Task: estimate the r2SCAN meta-GGA result for the 119Sn Mössbauer spectrum of trigonal CaSn(SO₄)₂ (P3̄m1, no. 164).
Answer: δIS (Sn, rel. to CaSnO₃ or SnO₂) 4.63 mm/s, quadrupole splitting ΔEQ of Sn 0.31 mm/s, EFG tensor eigenvalue Vzz for Sn -3.74 ×10²¹ V/m² and ηQ(Sn) 0.00

Q: What does r2SCAN meta-GGA give for orthorhombic Ca₅Zr₃F₂₂ (P2₁2₁2, no. 18)?
A: The distance to the convex hull is 0.0 meV per atom, the E_coh is 5.74 eV/atom and the volumetric mass density is 4.06 g/cc.